Calculated properties

1. 2H-SiC (space group P63mc), +2.4% biaxial strain in the (10-10) plane, other dimensions held: PBE0@PBE calculated minimum direct band gap 5.609 eV; vs experiment: unstrained SiC (3C, F-43m): smallest direct gap = 6.0 eV (298 K)
2. BrRb (space group Fm-3m, No. 225), using the RbCl cell parameters: r2SCAN mean nearest-neighbour distance 3.306 angstrom, mean Br-site bond distance (CN = 6) 3.306 angstrom
3. As1 Lu3 Se3 (space group #160): r2SCAN hole eff. mass (directional harmonic avg.) 0.474 m₀
4. BKN$_2$Na$_2$ (space group I4/mmm, No. 139): PBE+D3 (remark: doubtful: it includes the strain energy of another functional's geometry) formation energy from the elements -0.58 eV atom⁻¹